{"formula": "LiHCO3·H2O", "sg": "P1", "xc": "r²SCAN", "theoretical minimum direct energy gap [eV]": 6.60}
{"formula": "BiBrCdO2", "sg": "Amm2, #38", "xc": "HSE06", "theoretical minimum direct energy gap [eV]": 3.39}